{"compound": "Ge4SeS3", "space_group": "P-1", "system": "Gd on Ge's site, an ordered alloy, on the 2i site with 3 S neighbours at a mean 2.44 Å", "method": "HSE06", "closest gadolinium–sulfur distance, charge state +1 [Å]": 2.75, "distance of the Gd atom from the lattice site, charge +1 [Å]": 0.49}